First-principles data

Crystal & Space group & Theory & Aggregate shear-wave velocity VS [km/s] & Debye temperature from elastic constants [K] \\
\hline
orthorhombic HfTi2SnO8 & Imm2 & MACE-MPA-0+D3(BJ) (machine-learned potential) & 3.860 & 569.1 \\